Simulation summary

1. Co2PdNi2 (R-3m), (10-11)-oriented surface, film 8.8 angstroms in thickness: GGA-PBEsol WF 4.80 eV